{"compound": "La2ScPd4Ga3", "space_group": "P-4m2", "method": "r2SCAN", "ρ × λ (worst axis) [×10⁻¹⁶ Ω m²]": 68.3}